Q: What does LAK give for orthorhombic PbGe2SSe2 (Imm2)?
A: The volume is 28 Å3/atom.

Q: What does PET-MAD-S 1.6 (machine-learned potential) give for K3RbHgP2 (R3m)?
A: The E_form is -0.5 eV atom⁻¹.

Q: What does HSE06 give for Ge3SeTe2 (I4/mmm)?
A: The calculated E_gap is 0.4 eV.

Task: estimate the B3PW91 result for monoclinic SnHgAg2S2Se2 (Cm) (remark: doubtful: it includes the strain energy of another functional's geometry).
Answer: energy relative to the ordered Fmm2 structure -0.791 meV atom⁻¹

Task: estimate the r²SCAN result for orthorhombic AgH2OCl (Pmma) (-1% (001) biaxial strain).
Answer: median of the energy distribution of optical transitions 9.267 eV, strain energy 0.356 meV atom⁻¹ and ⟨σ_∥⟩ (tension positive) -0.298 GPa

Q: What does BEEF-vdW give for MnN (I4/mmm)?
A: The polycrystalline shear wave velocity is 4.315 km/s and the θ_D from the mean sound velocity is 683.2 K.

Task: estimate the LC-ωPBE result for tetragonal WZnO4 (I4_1/a).
Answer: calculated minimum direct energy gap 8.810 eV

Q: What does optB88-vdW give for monoclinic Pt6Ca2Si (C2/m) (remark: doubtful: it includes the strain energy of another functional's geometry)?
A: The E_form is -0.8 eV atom⁻¹.

Task: estimate the WC result for tetragonal CuKH3 (I4/mmm) (at the lattice parameters of KAuH3).
Answer: calculated minimum direct energy gap 1.076 eV

Q: What does MACE-MPA-0 (machine-learned potential) give for Ti3NbAl8 (Cm) (+1% uniaxial strain along [010])?
A: The strain energy is 0.580 meV atom⁻¹ and the tension-positive uniaxial stress is 1.175 GPa.

Q: What does HSE06 give for orthorhombic Al2In2NAs3 (Pmm2) (at the lattice parameters of In2Al2NP3) (remark: doubtful)?
A: The calculated minimum direct energy gap is 0.366 eV.

Task: estimate the GGA-PBEsol result for PbGeIn2F10 (C2).
Answer: ρ_calc 4.899 g cm⁻³, average nearest-neighbor distance ⟨d_NN⟩ 2.061 angstrom, length of lattice vector a 9.062 angstrom, unit-cell edge length b 7.010 angstrom, unit-cell edge length c 8.079 angstrom and β (conventional cell) 112.5 °

Task: estimate the MACE-MPA-0 (machine-learned potential) result for trigonal In3Cu4Ag (P3m1) (remark: without LO-TO splitting).
Answer: highest-frequency Γ mode without LO–TO splitting 200 cm^-1

Task: estimate the MACE-MPA-0 (machine-learned potential) result for monoclinic ordered LaTa0.5Nb0.5O4 (P2) (remark: without LO-TO splitting).
Answer: highest-frequency Γ mode without LO–TO splitting 745 cm^-1

Task: estimate the PET-OMat-S (machine-learned potential) result for tetragonal Ni5Pt2Co (I4/mmm).
Answer: volume 12 Å3/atom

Q: What does MACE-MPA-0+D3(BJ) (machine-learned potential) give for orthorhombic LiH2OCl (Pmma)?
A: The bulk modulus is 31 GPa.